Computed values

NiGe₂ (nickel digermanide) (Cmce, #64), compare: mixture; BEEF-vdW against the same mixture; ΔE vs. competing-phase mixture (BEEF-vdW) 59 meV per atom